First-principles data

cubic ordered In0.25Al0.75P in P-43m, Mo_i, an ordered alloy by r²SCAN (remark: the spin is unsure; a lower state may be missing) => m_loc(Mo), q = +1, PAW-sphere projection 0.71 μB